First-principles data

According to scalar-relativistic ωB97M-V, an isolated pair of neutral H and Na atoms (lowest electronic state found, head-on collision, by centre-of-mass energy) (remark: not checked against measurements) has an internuclear separation at closest approach for E = 1 eV of 1.169 Å, an internuclear separation at closest approach for E = 3 eV of 1.041 Å, an internuclear separation at closest approach for E = 10 eV of 0.788 Å, an internuclear separation at closest approach for E = 30 eV of 0.518 Å, an internuclear separation at closest approach for E = 100 eV of 0.3234 Å and an internuclear separation at closest approach for E = 300 eV of 0.1961 Å.
According to scalar-relativistic ωB97M-V, an isolated O⁰–Cl⁰ atom pair (lowest state found, impact parameter b = 0, vs. Ecm) (remark: not checked against measurements) has an internuclear separation at closest approach for E = 1 eV of 1.225 Å, an internuclear separation at closest approach for E = 3 eV of 1.174 Å, an internuclear separation at closest approach for E = 10 eV of 1.067 Å, an internuclear separation at closest approach for E = 30 eV of 0.925 Å, an internuclear separation at closest approach for E = 100 eV of 0.739 Å and an internuclear separation at closest approach for E = 300 eV of 0.543 Å.
According to scalar-relativistic r2SCAN, an isolated Nb⁰–Cs⁰ atom pair (lowest state found, impact parameter b = 0, vs. Ecm) (remark: not checked against measurements) has an internuclear separation at closest approach for E = 1 eV of 2.276 Å, an internuclear separation at closest approach for E = 3 eV of 2.109 Å, an internuclear separation at closest approach for E = 10 eV of 1.845 Å, an internuclear separation at closest approach for E = 30 eV of 1.574 Å, an internuclear separation at closest approach for E = 100 eV of 1.264 Å and an internuclear separation at closest approach for E = 300 eV of 0.980 Å.
According to scalar-relativistic Hartree-Fock, an isolated Cr⁰–Lu⁰ atom pair (lowest state found, impact parameter b = 0, vs. Ecm) (remark: not checked against measurements) has an internuclear separation at closest approach for E = 1 eV of 2.391 Å, an internuclear separation at closest approach for E = 3 eV of 2.069 Å, an internuclear separation at closest approach for E = 10 eV of 1.665 Å, an internuclear separation at closest approach for E = 30 eV of 1.351 Å, an internuclear separation at closest approach for E = 100 eV of 1.059 Å and an internuclear separation at closest approach for E = 300 eV of 0.836 Å.